First-principles data

At the DFT (r2SCAN) level, CrKGeS3 [P21/m] shows an energy of formation of -0.96 eV/atom. According to DFT (r2SCAN), Sr2AuRhO6 [C2/m] has a gap slope with pressure of -18.3 meV/GPa, a computed gap slope with log volume of 2.00 eV, a computed least direct gap slope with log volume of 1.49 eV, a log moment slope with log volume of 0.38 and a hydrostatic bulk modulus of 109 GPa. According to DFT (r2SCAN), GaNiTi [P-62m] has a mean Bader basin volume (Ti) of 10.2 Å³, a mean Bader basin volume (Ni) of 15.5 Å³ and a mean Bader basin volume (Ga) of 15.2 Å³. According to DFT (r2SCAN), Al2Au8Sc [C2/m] has an energy of formation of -0.39 eV/atom. According to DFT (r2SCAN), La3Cu4Sn2Ge2 [Immm] has a resistivity times mean free path along worst axis of 51.0 ×10⁻¹⁶ Ω m². At the DFT (r2SCAN) level, AcPO4 [P21/c] shows an electrons per atom (filled shells, O 2p) of 4.9 and a band centre from the valence band top (filled shells, O 2p) of -2.35 eV. According to r²SCAN+rVV10, Tb5Sb3 [P63/mcm] has an energy of formation of -1.14 eV/atom. According to DFT (r2SCAN), Sn3ZnAg12 [P4/mmm] has an electrons per atom (filled shells, Sn 5p) of 3.2 and a band centre from the Fermi level (filled shells, Sn 5p) of -3.33 eV. According to r²SCAN+SOC, SnHgSrBa [F-43m] has a valence spin splitting of 29 meV, a conduction spin splitting of 120 meV and a conduction spin splitting coefficient α of 3.0 eV Å. According to DFT (r2SCAN), Pt3FeCa2Ge4 [P-4m2] has a bulk modulus of 111 GPa. According to hybrid DFT (HSE06), MnMgPbBr6 [P-31c] has a computed band gap of 4.00 eV. According to r²SCAN+U, WZrBa2O6 [I4/mmm] has a shear modulus of 61.3 GPa, a Young's modulus of 165 GPa, a Poisson ratio of 0.34, a density of 7.51 g/cm³, a hydrostatic bulk modulus of 173 GPa and a universal anisotropy index of 3.6.